Task: estimate the PET-OMat-S (machine-learned potential) result for trigonal Sn2SiGe3 in P3m1.
Answer: ΔHf 0.07 eV atom⁻¹